Computed values

bare Co(0001), etch step CHF3(g) → CHF2 (on 2 Co) + F (on 3 Co) (CHF3 breaking its C-F bond), 0.84 nm² cell by r2SCAN+rVV10 -> Bader charge of the reacting Co atom at the transition state 0.13 e, Bader charge of the reacting C atom at the transition state 1.53 e, Bader charge of the reacting F atom at the transition state -0.69 e